r2SCAN predicts that UIr3B2 (space group P6/mmm) has an imaginary part of the dielectric constant due to interband transitions at 3 eV of 18 and an imaginary part of the dielectric constant due to interband transitions at 5 eV of 8.5.
r²SCAN shifted to the HSE06 gap predicts that ordoñezite (zinc antimonate) has a RI (long-wavelength limit) of 1.97, a high-frequency dielectric constant of 3.86, a n at 589 nm of 2.01, a birefringence Δn at long wavelengths of 0.080, a Δn at 589 nm of 0.075 and an Abbe number of 29.